Simulation summary

Within ωB97M-V without VV10//ωB97X-D3(BJ), gaseous TeCl(NEt2) (name: chloro(diethylamido)tellurium) (remark: not checked against measurements) is found to have a mean static electronic polarisability of 16.8 Å³.
gaseous AlMe2(iPr-amd) (name: (N,N'-diisopropylacetamidinato)dimethylaluminium) was studied in ωB97M-V without VV10//ωB97X-D3(BJ) (remark: not checked against measurements), where its mean static electronic polarisability equals 24.5 Å³.
gaseous AsMe2(NHtBu) (name: (tert-butylamino)dimethylarsine) was studied in ωB97M-V without VV10//ωB97X-D3(BJ) (remark: not checked against measurements), where its mean static electronic polarisability equals 17.6 Å³.
gaseous SiF3(iPr-amd) (name: (N,N'-diisopropylacetamidinato)trifluorosilane) was studied in ωB97M-V without VV10//ωB97X-D3(BJ) (remark: not checked against measurements), where its mean static electronic polarisability equals 20.2 Å³.
gaseous BCl2(hfac) (name: dichloro(hexafluoroacetylacetonato)borane) was studied in ωB97M-V without VV10//ωB97X-D3(BJ) (remark: not checked against measurements), where its mean static electronic polarisability equals 16.9 Å³.
gaseous ScEt3 (name: triethylscandium) was studied in ωB97M-V without VV10//ωB97X-D3(BJ) (remark: not checked against measurements), where its mean static electronic polarisability equals 17.1 Å³.
Within ωB97M-V without VV10//ωB97X-D3(BJ), gaseous La(NH2)(OEt)2 (name: amidodiethoxolanthanum) (remark: not checked against measurements) is found to have a mean static electronic polarisability of 17.4 Å³.
Within ωB97M-V without VV10//ωB97X-D3(BJ), gaseous Cr(CO)4(OH2) (name: aquatetracarbonylchromium) (remark: not checked against measurements) is found to have a mean static electronic polarisability of 15.4 Å³.
Within ωB97M-V without VV10//ωB97X-D3(BJ), gaseous Sn(hmds)(OH) (name: (bis(trimethylsilyl)amido)(hydroxo)tin) (remark: not checked against measurements) is found to have a mean static electronic polarisability of 25.8 Å³.